Relaxed structures from a DFT study of an O vacancy near the interface of GeO2 on Ge(111)

They can include metastable forms and reference structures, such as a clean host or a free molecule. Learned potentials proposed many of the starting structures, and made any amorphous part.

A periodic cell (Ge119H4O63, charge -2), relaxed in r2SCAN:
186
Lattice="12.0419 0 0 -2.007 10.4286 0 0.332 0.7601 27.855" pbc="T T T"
Ge 4.24 0.213 0.79
Ge 6.219 3.694 0.8
Ge 2.126 3.627 0.935
Ge 4.145 7.229 0.858
Ge 11.954 0.307 0.988
Ge 0.025 7.166 0.959
Ge 10.133 3.758 1.144
Ge 8.171 0.241 1.184
Ge 8.21 7.282 1.206
Ge 0.064 9.566 1.489
Ge 4.189 2.532 1.631
Ge 2.127 6.028 1.589
Ge 6.132 6.037 1.622
Ge 0.106 2.583 1.844
Ge 4.119 9.472 1.803
Ge 8.123 2.581 1.86
Ge 10.152 6.048 1.974
Ge 8.121 9.536 2.059
Ge 4.168 2.55 4.129
Ge 2.125 6.031 4.09
Ge 6.15 6.024 4.126
Ge 0.114 9.549 4.064
Ge 4.133 9.507 4.245
Ge 0.132 2.58 4.283
Ge 8.133 2.593 4.298
Ge 10.178 6.046 4.38
Ge 8.155 9.525 4.449
Ge 2.152 1.403 5.01
Ge 4.126 4.878 4.954
Ge 2.089 8.346 4.974
Ge 6.128 1.399 5.059
Ge 10.149 1.448 5.121
Ge 0.171 4.894 5.092
Ge 8.124 4.911 5.093
Ge 6.111 8.309 5.075
Ge 10.207 8.383 5.12
Ge 4.127 4.87 7.427
Ge 2.151 1.407 7.494
Ge 6.141 1.414 7.508
Ge 0.171 4.887 7.545
Ge 8.146 4.904 7.537
Ge 2.11 8.35 7.468
Ge 6.121 8.321 7.526
Ge 10.156 1.441 7.555
Ge 10.185 8.376 7.583
Ge 4.14 0.236 8.314
Ge 8.142 0.229 8.306
Ge 6.123 3.747 8.294
Ge 4.099 7.159 8.317
Ge 0.122 0.281 8.353
Ge 2.161 3.716 8.371
Ge 10.174 3.761 8.351
Ge 0.137 7.196 8.39
Ge 8.136 7.209 8.383
Ge 6.104 3.746 10.735
Ge 10.199 3.743 10.805
Ge 4.108 7.147 10.789
Ge 0.134 7.206 10.85
Ge 2.147 10.684 10.767
Ge 6.143 10.662 10.752
Ge 10.158 10.72 10.807
Ge 2.19 3.707 10.853
Ge 8.11 7.21 10.86
Ge 8.125 2.585 11.449
Ge 4.134 9.467 11.548
Ge 10.135 6.059 11.639
Ge 8.144 9.548 11.648
Ge 0.123 9.557 11.577
Ge 4.197 2.535 11.703
Ge 0.156 2.593 11.688
Ge 2.113 6.023 11.723
Ge 6.088 6.008 11.701
Ge 8.106 2.562 13.851
Ge 4.16 9.438 13.991
Ge 0.068 9.658 13.995
Ge 10.075 6.03 14.091
Ge 8.165 9.534 14.125
Ge 3.968 2.334 14.177
Ge 0.213 2.52 14.161
Ge 6.015 5.931 14.211
Ge 2.062 6.053 14.226
Ge 6.191 1.322 14.707
Ge 10.105 1.51 14.696
Ge 8.088 4.798 14.783
Ge 10.205 8.36 14.815
Ge 2.043 8.481 14.78
Ge 0 4.87 14.916
Ge 6.175 8.303 14.856
Ge 3.957 4.646 14.992
Ge 1.954 1.264 15.418
O 6.796 0.776 16.327
H 8.248 4.634 16.292
O 9.797 2.067 16.381
O 1.914 8.919 16.539
O 6.475 8.338 16.649
O 10.396 8.463 16.593
O 3.759 4.361 16.76
Ge -1.506 10.199 17.125
O 4.008 7.281 17.232
Ge 0.192 5.211 17.37
O 6.267 5.657 17.628
O 1.485 6.363 17.661
Ge 5.65 7.292 17.77
Ge 2.423 7.796 17.771
Ge 6.885 1.297 17.967
Ge 10.046 1.429 17.974
O 6.22 2.916 17.994
O 1.114 3.817 18.024
Ge 2.861 3.835 18.142
O 8.98 10.405 18.068
O 10.941 5.805 18.412
O 3.225 2.158 18.5
O -0.268 10.041 18.457
O 8.462 1.237 18.702
Ge 6.766 4.393 18.717
O 10.901 2.722 18.812
O 3.937 10.558 18.832
O 8.501 4.41 18.858
O 8.564 7.218 19.286
Ge 2.361 0.919 19.406
Ge 9.514 5.741 19.38
O 5.793 7.774 19.443
O 2.449 8.317 19.435
O 3.414 4.831 19.504
Ge 2.995 9.847 20.084
Ge 11.722 2.535 20.338
O 6.123 4.446 20.349
Ge 7.326 7.934 20.287
O 1.087 1.529 20.433
O 7.573 9.645 20.393
O 1.601 10.791 20.512
Ge 4.457 4.602 20.866
O 0.239 4.057 20.978
O 9.889 5.558 21.072
O 10.436 1.897 21.358
O 3.966 9.64 21.519
O 0.394 6.745 21.667
Ge 7.863 10.723 21.717
O 7.199 7.103 21.835
O 3.989 3.231 21.859
Ge -0.619 5.297 21.869
O 4.472 6.012 21.899
O 0.193 9.528 22.581
O 9.204 9.967 22.566
O 6.386 10.821 22.637
Ge 5.831 6.629 22.812
Ge 0.775 7.905 22.893
Ge 3.857 9.034 23.147
H 11.182 4.937 23.314
O 2.47 7.971 23.266
O 2.07 1.84 23.393
H 8.57 0.677 23.545
Ge 3.391 2.982 23.468
O 5.214 8.043 23.627
Ge 0.032 10.613 23.943
O 6.323 5.409 24.012
O 2.778 4.469 24.168
O -0.133 7.451 24.326
Ge 9.158 9.794 24.278
O 3.954 10.318 24.343
O 8.756 8.128 24.527
O 4.632 2.399 24.575
O -1.359 10.291 24.924
O 7.973 10.886 24.958
O 1.277 10.33 25.142
Ge 4.784 0.783 25.268
O 9.967 3.113 25.748
Ge 2.927 5.069 25.799
Ge 6.166 5.482 25.764
Ge 0.423 6.776 25.817
O -0.124 5.117 25.914
O 9.239 5.781 25.877
O 2.157 6.633 25.915
Ge 8.498 7.341 26.043
O 4.52 5.53 26.298
O 6.792 7.036 26.28
Ge 10.135 1.483 26.365
Ge 10.358 4.612 26.583
O 5.196 0.918 26.943
O 6.852 4.277 26.858
O 2.363 3.965 27.026
O -0.13 7.816 27.083
O 11.684 1.352 27.167
H 4.461 8.154 27.196
O 8.723 0.995 27.263
O 8.942 8.411 27.332

A periodic cell (Ge119H4O63, charge -1, net moment 1 μB), relaxed in r2SCAN:
186
Lattice="12.0419 0 0 -2.007 10.4286 0 0.332 0.7601 27.855" pbc="T T T"
Ge 4.229 0.207 0.782
Ge 6.203 3.681 0.806
Ge 2.111 3.61 0.939
Ge 4.122 7.211 0.867
Ge 11.936 0.291 0.985
Ge -0.001 7.148 0.973
Ge 10.115 3.746 1.145
Ge 8.153 0.224 1.174
Ge 8.192 7.272 1.216
Ge 0.051 9.551 1.477
Ge 4.174 2.518 1.637
Ge 2.104 6.009 1.594
Ge 6.113 6.024 1.626
Ge 0.087 2.567 1.839
Ge 4.1 9.457 1.799
Ge 8.106 2.564 1.855
Ge 10.124 6.029 1.991
Ge 8.101 9.527 2.059
Ge 4.138 2.536 4.13
Ge 2.091 6.013 4.093
Ge 6.116 6.011 4.129
Ge 0.083 9.534 4.051
Ge 4.104 9.492 4.24
Ge 0.103 2.56 4.277
Ge 8.102 2.573 4.293
Ge 10.134 6.022 4.399
Ge 8.126 9.512 4.447
Ge 2.123 1.384 5
Ge 4.094 4.862 4.952
Ge 2.058 8.331 4.964
Ge 6.1 1.383 5.052
Ge 10.119 1.433 5.114
Ge 0.136 4.869 5.087
Ge 8.077 4.885 5.109
Ge 6.083 8.297 5.071
Ge 10.177 8.365 5.111
Ge 4.084 4.854 7.426
Ge 2.111 1.386 7.484
Ge 6.107 1.396 7.5
Ge 10.113 1.425 7.546
Ge 0.128 4.857 7.537
Ge 2.072 8.331 7.459
Ge 6.083 8.306 7.522
Ge 8.083 4.88 7.561
Ge 10.144 8.353 7.572
Ge 12.119 0.262 8.332
Ge 6.053 3.714 8.327
Ge 10.123 3.744 8.345
Ge 4.06 7.144 8.31
Ge 6.098 10.639 8.303
Ge 2.101 10.651 8.296
Ge 2.124 3.691 8.363
Ge 0.097 7.164 8.361
Ge 8.096 7.194 8.383
Ge 2.117 10.652 10.748
Ge 2.138 3.691 10.848
Ge 6.015 3.71 10.788
Ge 10.125 3.737 10.797
Ge 4.07 7.13 10.78
Ge 0.083 7.153 10.812
Ge 6.101 10.645 10.752
Ge 10.103 10.698 10.781
Ge 8.063 7.195 10.862
Ge 8.059 2.564 11.449
Ge 4.101 9.445 11.548
Ge 0.084 9.513 11.466
Ge 0.096 2.583 11.632
Ge 2.076 6.008 11.708
Ge 6.042 5.991 11.704
Ge 10.086 6.047 11.652
Ge 8.102 9.533 11.655
Ge 4.089 2.468 11.769
Ge 8.019 2.59 13.847
Ge 0.054 9.539 13.857
Ge 4.128 9.411 13.99
Ge 0.075 2.564 14.09
Ge 10.032 6.03 14.111
Ge 8.108 9.546 14.136
Ge 5.988 5.936 14.205
Ge 2.019 6.036 14.202
Ge 3.983 2.365 14.314
Ge 10.006 1.53 14.692
Ge 6.18 1.268 14.768
Ge 8.044 4.807 14.821
Ge 2.025 8.449 14.779
Ge 10.172 8.385 14.785
Ge -0.031 4.888 14.943
Ge 6.142 8.294 14.89
Ge 3.929 4.706 15.044
Ge 1.851 1.202 15.104
O 6.864 0.724 16.346
H 8.195 4.637 16.328
O 9.813 2.208 16.355
O 10.572 8.625 16.525
O 1.878 8.912 16.526
O 6.507 8.307 16.666
O 3.784 4.443 16.809
Ge -1.208 10.303 17.072
O 4.026 7.348 17.251
Ge 0.206 5.229 17.388
O 6.25 5.653 17.689
O 1.519 6.366 17.682
Ge 5.664 7.3 17.814
Ge 2.427 7.827 17.782
O 9.234 10.618 17.82
Ge 10.15 1.541 17.919
Ge 6.996 1.273 17.98
O 6.342 2.895 17.964
O 1.139 3.833 18.027
Ge 2.879 3.939 18.194
O 10.933 5.849 18.376
O -0.067 10.147 18.423
O 3.297 2.266 18.523
O 8.605 1.149 18.646
Ge 6.791 4.378 18.746
O 10.932 2.806 18.841
O 8.525 4.401 18.896
O 4.037 10.57 18.876
O 8.573 7.196 19.273
Ge 2.48 1.022 19.449
Ge 9.541 5.737 19.399
O 2.436 8.381 19.431
O 3.419 4.932 19.549
O 5.829 7.829 19.468
Ge 3.061 9.868 20.111
Ge 7.378 7.954 20.296
O 7.754 9.649 20.347
O 1.119 1.53 20.402
Ge 11.775 2.572 20.357
O 6.116 4.382 20.362
O 1.703 10.871 20.545
Ge 4.468 4.63 20.903
O 0.308 4.085 20.987
O 9.951 5.567 21.078
O 10.501 1.904 21.36
O 4.015 9.598 21.535
O 0.45 6.762 21.681
Ge 7.955 10.716 21.705
O 7.245 7.138 21.846
O 3.932 3.261 21.855
Ge -0.56 5.318 21.891
O 4.533 6.044 21.919
O 0.255 9.538 22.594
O 9.278 9.977 22.587
O 6.446 10.783 22.572
Ge 5.888 6.657 22.842
Ge 0.821 7.913 22.924
Ge 3.893 9.035 23.181
H 11.235 4.938 23.328
O 2.514 7.966 23.311
O 2.061 1.834 23.399
H 8.596 0.644 23.485
Ge 3.37 2.991 23.478
O 5.263 8.064 23.661
O 6.377 5.423 24.021
Ge 0.05 10.611 23.963
O 2.754 4.476 24.174
O -0.113 7.449 24.334
Ge 9.182 9.79 24.299
O 3.981 10.354 24.334
O 8.747 8.132 24.537
O 4.634 2.417 24.56
O 7.99 10.897 24.938
O -1.327 10.258 24.952
O 1.305 10.342 25.154
Ge 4.806 0.808 25.269
O 9.943 3.107 25.752
Ge 2.923 5.067 25.808
Ge 6.178 5.479 25.773
Ge 0.413 6.758 25.832
O -0.137 5.099 25.904
O 9.234 5.78 25.873
O 2.146 6.625 25.949
Ge 8.496 7.34 26.054
O 4.523 5.533 26.273
O 6.792 7.032 26.302
Ge 10.12 1.477 26.362
Ge 10.344 4.605 26.582
O 5.216 0.951 26.943
O 6.847 4.267 26.866
O 2.371 3.951 27.028
O -0.166 7.781 27.1
O 11.669 1.34 27.165
H 4.439 8.13 27.205
O 8.711 0.969 27.253
O 8.939 8.406 27.346

A periodic cell (Ge119H4O63, charge +1, net moment 1 μB), relaxed in r2SCAN:
186
Lattice="12.0419 0 0 -2.007 10.4286 0 0.332 0.7601 27.855" pbc="T T T"
Ge 6.2 3.685 0.733
Ge 4.23 0.179 0.848
Ge 4.113 7.206 0.882
Ge 11.929 0.287 1.008
Ge 2.123 3.591 0.959
Ge -0.009 7.122 0.974
Ge 8.135 0.212 1.209
Ge 10.089 3.736 1.156
Ge 8.184 7.264 1.175
Ge 0.034 9.53 1.486
Ge 4.188 2.51 1.64
Ge 2.098 5.995 1.602
Ge 6.109 6.012 1.603
Ge 0.075 2.568 1.838
Ge 8.075 2.56 1.852
Ge 4.098 9.436 1.85
Ge 10.103 6.023 1.986
Ge 8.092 9.507 2.059
Ge 4.145 2.516 4.14
Ge 2.083 5.996 4.106
Ge 6.113 5.986 4.123
Ge 0.078 9.507 4.067
Ge 0.095 2.549 4.279
Ge 8.088 2.56 4.302
Ge 4.104 9.47 4.282
Ge 10.122 6.01 4.398
Ge 8.12 9.487 4.449
Ge 2.113 1.368 4.997
Ge 4.085 4.841 4.956
Ge 2.052 8.311 4.981
Ge 6.092 1.363 5.083
Ge 10.111 1.412 5.11
Ge 0.118 4.859 5.094
Ge 8.07 4.87 5.112
Ge 6.083 8.27 5.081
Ge 10.165 8.35 5.13
Ge 4.072 4.836 7.434
Ge 2.095 1.368 7.485
Ge 6.09 1.371 7.535
Ge 10.11 1.401 7.55
Ge 0.105 4.851 7.547
Ge 2.065 8.311 7.47
Ge 6.081 8.287 7.529
Ge 8.082 4.864 7.565
Ge 10.137 8.339 7.597
Ge 6.049 3.702 8.318
Ge 4.06 7.128 8.311
Ge 2.068 10.624 8.314
Ge 6.095 10.623 8.311
Ge 12.114 0.246 8.364
Ge 2.094 3.677 8.354
Ge 10.111 3.715 8.353
Ge 0.093 7.16 8.382
Ge 8.084 7.176 8.39
Ge 2.093 3.678 10.842
Ge 6.035 3.704 10.765
Ge 10.103 3.707 10.809
Ge 4.08 7.119 10.78
Ge 0.092 7.154 10.838
Ge 2.068 10.621 10.771
Ge 6.1 10.627 10.761
Ge 10.099 10.683 10.833
Ge 8.061 7.167 10.865
Ge 8.039 2.539 11.49
Ge 4.081 9.447 11.521
Ge 10.092 6.027 11.615
Ge 0.047 9.488 11.601
Ge 4.084 2.486 11.653
Ge 0.062 2.571 11.696
Ge 2.096 5.995 11.696
Ge 6.037 5.969 11.724
Ge 8.095 9.498 11.666
Ge 8.034 2.571 13.902
Ge 4.108 9.434 13.948
Ge 4.077 2.404 14.138
Ge 10.053 6.036 14.052
Ge 0.03 9.518 14.054
Ge 0.092 2.603 14.204
Ge 6.019 5.89 14.248
Ge 2.1 6.024 14.19
Ge 8.074 9.517 14.151
Ge 10.007 1.484 14.725
Ge 6.157 1.26 14.818
Ge 8.107 4.805 14.847
Ge 6.065 8.273 14.826
Ge 2.066 8.426 14.813
Ge 0.021 4.986 14.924
Ge 10.091 8.334 14.87
Ge 2.043 1.342 14.975
Ge 3.959 4.638 15.09
H 8.317 4.696 16.349
O 9.512 1.929 16.4
O 6.356 0.715 16.533
O 6.165 8.424 16.623
O 2.04 8.867 16.57
O 10.323 8.144 16.681
O 3.783 4.105 16.826
Ge 0.248 5.437 17.344
O 3.91 6.908 17.501
O 8.456 10.037 17.562
O 6.77 3.174 17.701
O 6.479 5.863 17.821
Ge 5.563 7.345 17.831
Ge 9.812 1.196 17.93
O 1.051 3.974 17.936
Ge 2.454 7.821 17.893
Ge 6.747 1.459 18.045
O 10.664 5.62 18.028
Ge 9.777 9.051 18.038
Ge 2.741 3.607 18.132
O 2.682 1.835 18.225
O 1.128 6.737 18.164
O 11.013 2.196 18.682
O 8.291 1.022 18.759
Ge 6.887 4.495 18.813
O -0.947 9.82 18.85
O 8.881 7.709 19.097
O 5.573 1.081 19.266
O 2.935 8.639 19.345
O 8.492 4.777 19.441
Ge 9.691 6.013 19.38
O 5.907 8.118 19.371
Ge 1.957 0.803 19.454
O 3.279 4.419 19.595
Ge 7.414 8.169 20.23
Ge 2.883 10.18 20.153
Ge 11.539 2.574 20.299
O 6.043 4.068 20.262
O 7.843 9.827 20.442
O 1.218 10.578 20.422
O -0.194 4.263 20.525
O 0.976 1.7 20.574
Ge 4.446 4.375 20.881
O 10.261 6.411 20.956
O 10.272 2.079 21.391
O 7.319 7.003 21.527
O 4.589 5.93 21.681
O 3.692 10.036 21.681
Ge -0.527 5.465 21.771
O 0.833 6.582 21.777
Ge 7.908 10.872 21.868
O 4.06 3.08 21.968
Ge 5.924 6.606 22.6
O 0.363 9.393 22.68
O 9.312 10.206 22.658
O 6.385 10.841 22.689
Ge 1.024 7.802 23.01
H 11.098 4.894 23.102
Ge 3.967 9.114 23.14
O 5.443 8.174 23.179
O 2.721 7.907 23.365
O 2.155 1.704 23.48
Ge 3.457 2.86 23.582
H 6.517 10.946 23.646
O 6.384 5.467 23.877
Ge 0.16 10.482 24.041
O 2.821 4.369 24.197
O -0.016 7.294 24.324
Ge 9.257 9.819 24.352
O 8.835 8.143 24.468
O 4.143 10.227 24.487
O 4.728 2.302 24.654
O -1.235 10.175 25.022
O 8.011 10.847 25.008
O 1.437 10.197 25.2
Ge 4.918 0.694 25.359
Ge 6.218 5.506 25.656
O 9.902 3.077 25.773
Ge 2.979 5.019 25.814
O 9.289 5.783 25.808
Ge 0.432 6.656 25.873
O -0.12 5.003 25.966
O 2.164 6.551 25.981
Ge 8.545 7.342 25.985
O 4.573 5.58 26.168
O 6.828 7.064 26.156
Ge 10.099 1.46 26.411
Ge 10.319 4.577 26.592
O 6.876 4.309 26.788
O 5.274 0.865 27.038
O 2.477 3.906 27.054
O -0.161 7.722 27.099
O 11.66 1.332 27.189
H 4.425 8.141 27.222
O 8.685 0.946 27.287
O 8.95 8.39 27.307

A periodic cell (Ge119H4O63), relaxed in r2SCAN:
186
Lattice="12.0419 0 0 -2.007 10.4286 0 0.332 0.7601 27.855" pbc="T T T"
Ge 6.193 3.687 0.732
Ge 4.223 0.185 0.841
Ge 4.105 7.206 0.88
Ge 11.922 0.286 1.005
Ge 2.123 3.592 0.958
Ge -0.016 7.121 0.978
Ge 8.127 0.211 1.207
Ge 10.082 3.734 1.162
Ge 8.178 7.266 1.179
Ge 0.028 9.53 1.487
Ge 4.184 2.51 1.649
Ge 2.092 5.994 1.605
Ge 6.102 6.013 1.604
Ge 0.073 2.567 1.837
Ge 4.087 9.437 1.848
Ge 8.065 2.559 1.853
Ge 10.095 6.022 1.992
Ge 8.085 9.509 2.061
Ge 4.138 2.514 4.147
Ge 2.076 5.993 4.11
Ge 6.105 5.984 4.123
Ge 0.071 9.506 4.069
Ge 0.089 2.546 4.279
Ge 8.079 2.557 4.303
Ge 4.095 9.468 4.281
Ge 10.113 6.005 4.403
Ge 8.112 9.485 4.451
Ge 2.106 1.365 5.003
Ge 4.079 4.84 4.962
Ge 2.044 8.308 4.987
Ge 6.085 1.36 5.089
Ge 10.103 1.411 5.112
Ge 0.111 4.855 5.099
Ge 8.058 4.867 5.117
Ge 6.073 8.268 5.083
Ge 10.158 8.347 5.132
Ge 4.064 4.83 7.44
Ge 2.089 1.363 7.489
Ge 6.081 1.366 7.54
Ge 2.056 8.307 7.477
Ge 6.073 8.282 7.532
Ge 10.102 1.397 7.551
Ge 0.097 4.844 7.552
Ge 8.068 4.855 7.57
Ge 10.131 8.334 7.597
Ge 6.037 3.694 8.333
Ge 4.052 7.123 8.316
Ge 2.061 10.62 8.324
Ge 6.087 10.618 8.316
Ge 12.106 0.239 8.364
Ge 2.088 3.672 8.363
Ge 10.099 3.711 8.356
Ge 0.085 7.152 8.388
Ge 8.077 7.169 8.393
Ge 2.086 3.662 10.848
Ge 6.008 3.682 10.784
Ge 10.096 3.692 10.809
Ge 4.069 7.113 10.785
Ge 0.085 7.154 10.842
Ge 2.054 10.618 10.779
Ge 6.093 10.619 10.766
Ge 10.101 10.681 10.826
Ge 8.056 7.16 10.867
Ge 8.027 2.532 11.493
Ge 4.071 9.443 11.526
Ge 10.087 6.014 11.614
Ge 0.039 9.479 11.617
Ge 4.064 2.471 11.705
Ge 0.049 2.565 11.702
Ge 2.085 5.984 11.698
Ge 6.029 5.958 11.719
Ge 8.096 9.494 11.661
Ge 8.016 2.544 13.907
Ge 4.097 9.426 13.955
Ge 10.056 6.026 14.054
Ge 8.088 9.512 14.147
Ge 0.03 9.633 14.055
Ge 3.935 2.312 14.191
Ge 0.185 2.518 14.188
Ge 6.001 5.872 14.24
Ge 2.088 6.018 14.192
Ge 10.036 1.497 14.684
Ge 6.104 1.266 14.81
Ge 8.099 4.793 14.823
Ge 6.072 8.264 14.798
Ge 10.134 8.342 14.832
Ge 2.025 8.433 14.778
Ge 0.016 4.918 14.878
Ge 3.943 4.592 15.065
Ge 1.991 1.289 15.385
H 8.301 4.685 16.328
O 9.564 1.951 16.375
O 6.357 0.711 16.528
O 2.03 8.87 16.546
O 6.201 8.421 16.601
O 10.347 8.144 16.661
O 3.794 4.142 16.835
Ge 0.255 5.405 17.298
O 3.927 6.929 17.462
O 8.491 10.053 17.569
O 6.763 3.167 17.717
O 6.482 5.863 17.811
Ge 5.577 7.352 17.802
Ge 9.842 1.217 17.902
O 1.064 3.96 17.944
Ge 2.454 7.814 17.851
Ge 6.762 1.447 18.035
O 10.677 5.593 18.015
Ge 9.831 9.077 18.005
O 1.144 6.709 18.116
Ge 2.763 3.656 18.151
O 2.808 1.903 18.386
O 8.321 1.03 18.728
O 11.015 2.226 18.69
Ge 6.886 4.501 18.81
O -0.892 9.835 18.83
O 8.909 7.725 19.082
O 5.628 1.046 19.289
Ge 9.701 6.023 19.348
O 2.923 8.614 19.322
O 8.486 4.801 19.445
O 5.925 8.115 19.352
Ge 1.997 0.809 19.488
O 3.291 4.541 19.585
Ge 2.903 10.147 20.142
Ge 7.437 8.181 20.199
Ge 11.553 2.566 20.307
O 6.039 4.099 20.269
O 7.854 9.841 20.427
O 1.243 10.545 20.454
O 0.956 1.642 20.604
O -0.126 4.241 20.559
Ge 4.442 4.428 20.876
O 10.287 6.401 20.925
O 10.277 2.087 21.401
O 7.336 7.049 21.532
O 4.605 5.962 21.713
O 3.726 9.977 21.665
Ge -0.514 5.463 21.761
O 0.844 6.586 21.79
O 4.021 3.121 21.943
Ge 7.91 10.874 21.855
Ge 5.956 6.631 22.609
O 0.348 9.389 22.694
O 9.307 10.201 22.656
O 6.388 10.833 22.68
Ge 1.021 7.803 23.024
H 11.085 4.917 23.094
O 5.447 8.168 23.247
Ge 3.973 9.106 23.153
O 2.711 7.918 23.403
O 2.147 1.708 23.463
Ge 3.439 2.877 23.559
H 6.522 10.944 23.635
O 6.439 5.483 23.873
Ge 0.151 10.492 24.04
O 2.791 4.373 24.194
O -0.022 7.289 24.334
Ge 9.249 9.824 24.349
O 8.835 8.147 24.475
O 4.133 10.249 24.479
O 4.718 2.319 24.623
O -1.246 10.191 25.022
O 8.002 10.851 25.003
O 1.425 10.222 25.205
Ge 4.909 0.718 25.348
Ge 6.229 5.513 25.647
O 9.887 3.079 25.774
Ge 2.978 5.023 25.807
O 9.294 5.789 25.813
Ge 0.424 6.649 25.882
O -0.122 4.994 25.975
O 2.155 6.548 25.998
Ge 8.549 7.348 25.993
O 4.572 5.608 26.114
O 6.834 7.066 26.172
Ge 10.088 1.462 26.41
Ge 10.313 4.575 26.6
O 6.861 4.307 26.781
O 5.266 0.903 27.025
O 2.503 3.904 27.051
O -0.174 7.716 27.103
O 11.649 1.338 27.185
H 4.414 8.139 27.219
O 8.675 0.942 27.283
O 8.951 8.399 27.311

A periodic cell (Ge119H4O63, charge -1, net moment 1 μB), relaxed in r2SCAN:
186
Lattice="12.0419 0 0 -2.007 10.4286 0 0.332 0.7601 27.855" pbc="T T T"
Ge 4.225 0.214 0.79
Ge 6.202 3.693 0.805
Ge 2.109 3.626 0.941
Ge 4.124 7.226 0.867
Ge 11.933 0.307 0.988
Ge 0.001 7.162 0.969
Ge 10.114 3.759 1.144
Ge 8.153 0.239 1.181
Ge 8.191 7.283 1.212
Ge 0.044 9.565 1.483
Ge 4.172 2.531 1.633
Ge 2.105 6.026 1.594
Ge 6.113 6.036 1.624
Ge 0.085 2.582 1.842
Ge 4.101 9.472 1.803
Ge 8.105 2.58 1.859
Ge 10.126 6.043 1.984
Ge 8.1 9.537 2.06
Ge 4.146 2.541 4.129
Ge 2.1 6.025 4.095
Ge 6.125 6.016 4.129
Ge 0.092 9.54 4.06
Ge 4.113 9.502 4.245
Ge 0.11 2.57 4.28
Ge 8.111 2.586 4.297
Ge 10.147 6.032 4.391
Ge 8.131 9.519 4.448
Ge 2.129 1.394 5.005
Ge 4.1 4.868 4.953
Ge 2.067 8.341 4.973
Ge 6.107 1.393 5.058
Ge 10.126 1.441 5.118
Ge 0.144 4.882 5.09
Ge 8.091 4.899 5.106
Ge 6.088 8.302 5.074
Ge 10.181 8.375 5.115
Ge 4.099 4.86 7.426
Ge 2.125 1.394 7.489
Ge 6.118 1.404 7.506
Ge 10.128 1.431 7.55
Ge 0.143 4.871 7.539
Ge 2.086 8.34 7.466
Ge 6.095 8.312 7.525
Ge 8.107 4.89 7.555
Ge 10.158 8.362 7.577
Ge 4.119 0.23 8.306
Ge 0.093 0.269 8.339
Ge 6.078 3.728 8.315
Ge 10.142 3.751 8.346
Ge 4.073 7.149 8.313
Ge 6.11 10.647 8.303
Ge 2.135 3.702 8.363
Ge 0.111 7.178 8.372
Ge 8.108 7.202 8.384
Ge 6.118 10.646 10.749
Ge 2.158 3.696 10.847
Ge 6.053 3.72 10.766
Ge 10.156 3.738 10.797
Ge 4.085 7.134 10.783
Ge 0.106 7.175 10.825
Ge 2.131 10.666 10.758
Ge 10.126 10.703 10.79
Ge 8.085 7.196 10.861
Ge 8.088 2.569 11.443
Ge 0.101 9.529 11.511
Ge 4.115 9.452 11.55
Ge 0.12 2.584 11.65
Ge 10.11 6.05 11.646
Ge 4.13 2.499 11.741
Ge 2.091 6.011 11.714
Ge 6.06 5.997 11.702
Ge 8.118 9.535 11.65
Ge 8.058 2.573 13.841
Ge 0.062 9.582 13.911
Ge 4.143 9.413 13.993
Ge 0.134 2.539 14.115
Ge 10.056 6.022 14.102
Ge 8.135 9.531 14.13
Ge 6.007 5.928 14.209
Ge 2.037 6.037 14.214
Ge 3.995 2.355 14.261
Ge 6.193 1.283 14.745
Ge 10.048 1.514 14.683
Ge 8.068 4.795 14.804
Ge 10.19 8.366 14.793
Ge 2.033 8.456 14.78
Ge -0.015 4.871 14.936
Ge 6.158 8.291 14.878
Ge 3.946 4.685 15.023
Ge 1.897 1.224 15.228
O 6.855 0.746 16.336
H 8.226 4.621 16.31
O 9.825 2.141 16.357
O 1.898 8.914 16.529
O 10.511 8.549 16.551
O 6.502 8.312 16.657
O 3.787 4.406 16.786
Ge -1.313 10.242 17.108
O 4.025 7.319 17.241
Ge 0.208 5.216 17.384
O 6.26 5.649 17.665
O 1.511 6.365 17.655
Ge 5.664 7.292 17.798
Ge 2.432 7.813 17.776
Ge 10.118 1.492 17.938
O 9.141 10.522 17.921
Ge 6.959 1.279 17.976
O 6.295 2.897 17.982
O 1.141 3.824 18.025
Ge 2.886 3.885 18.168
O 10.943 5.829 18.389
O -0.139 10.085 18.45
O 3.27 2.204 18.486
O 8.556 1.182 18.668
Ge 6.788 4.38 18.736
O 10.934 2.773 18.817
O 8.523 4.398 18.87
O 4.004 10.555 18.851
O 8.572 7.196 19.277
Ge 2.444 0.974 19.431
Ge 9.535 5.731 19.389
O 2.445 8.352 19.431
O 3.43 4.874 19.528
O 5.821 7.808 19.458
Ge 3.045 9.855 20.099
Ge 11.765 2.561 20.341
Ge 7.364 7.943 20.293
O 1.119 1.535 20.409
O 6.13 4.407 20.361
O 7.704 9.644 20.357
O 1.676 10.841 20.53
Ge 4.474 4.615 20.892
O 0.288 4.079 20.975
O 9.928 5.553 21.074
O 10.483 1.902 21.344
O 4.004 9.61 21.528
O 0.42 6.761 21.674
Ge 7.926 10.72 21.701
O 7.228 7.131 21.847
O 3.963 3.249 21.865
Ge -0.58 5.308 21.879
O 4.512 6.033 21.907
O 0.226 9.541 22.589
O 9.253 9.984 22.581
O 6.428 10.8 22.584
Ge 5.864 6.65 22.831
Ge 0.797 7.916 22.911
Ge 3.875 9.036 23.169
H 11.221 4.931 23.319
O 2.491 7.972 23.291
O 2.064 1.842 23.4
H 8.587 0.671 23.492
Ge 3.379 2.991 23.48
O 5.237 8.055 23.653
O 6.35 5.423 24.022
Ge 0.037 10.617 23.957
O 2.764 4.478 24.175
O -0.127 7.457 24.331
Ge 9.167 9.802 24.293
O 3.964 10.344 24.338
O 8.74 8.142 24.535
O 4.628 2.413 24.578
O -1.345 10.278 24.945
O 7.976 10.903 24.947
O 1.288 10.338 25.152
Ge 4.79 0.798 25.272
O 9.944 3.119 25.755
Ge 2.919 5.076 25.807
Ge 6.166 5.487 25.773
Ge 0.412 6.774 25.826
O -0.138 5.116 25.912
O 9.229 5.791 25.877
O 2.145 6.636 25.939
Ge 8.487 7.351 26.051
O 4.516 5.535 26.293
O 6.784 7.041 26.3
Ge 10.117 1.488 26.365
Ge 10.342 4.618 26.582
O 6.844 4.279 26.867
O 5.197 0.932 26.95
O 2.357 3.969 27.033
O -0.157 7.803 27.096
O 11.665 1.354 27.17
H 4.439 8.147 27.206
O 8.708 0.987 27.262
O 8.932 8.416 27.344
